- AlB2-type ScB2 (space group P6/mmm), Se substituting for B, 1 in 16: DFT-PBEsol density of states within about 0.4 eV of the Fermi level 0.258 states/eV per atom
- TiTaC (space group R3m), neutral C vacancy (V_C) (site 1 of 2), 24-atom supercell: DFT (r2SCAN) density of states within about 0.4 eV of the Fermi level 0.597 states/eV per atom
- scheelite-type calcium wolframate, Hf substitutional on Ca (Hf_Ca), 25% Hf-doped: DFT (r2SCAN) lattice constant a 5.131 Å, mean distance from the doped site to its 8 nearest neighbours 2.210 Å
- Ga₆PAs₅ (space group C2), neutral As vacancy (V_As) (site 3 of 3), 36-atom supercell: DFT (r2SCAN) mean outward shift of the defect site's first shell of neighbours -0.234 Å, largest shift of a host atom 0.773 Å
- FePt₂ (space group I4₁/amd), (001) surface, 11.5 Å thick: DFT-PBEsol density of states within about 0.2 eV of the Fermi level 0.918 states/eV per atom, largest spin moment on one atom 3.321 μB
- LaYSc₂O₈ (space group Cm): r2SCAN-L mean electron mass 2.03 m_e
- In5AlN3As3 (space group Cm), neutral N vacancy (site 2 of 3), 36-atom cell: HISS density of states within about 0.4 eV of the Fermi level 0.089 states/eV per atom
- Mg₂MnI₆, neutral I vacancy (V_I) in a sheet, 36-atom supercell: hybrid DFT (HSE06) calculated widest gap near the Fermi level 3.345 eV, net spin moment of the cell 19 μB, largest spin moment on one atom 4.688 μB